Computed values

## 2H-SiC (P63mc), started as wurtzite
PW91 results
remark: doubtful: it includes the strain energy of another functional's geometry
energy difference ΔE with respect to the P3m1 phase: 3.56 meV atom⁻¹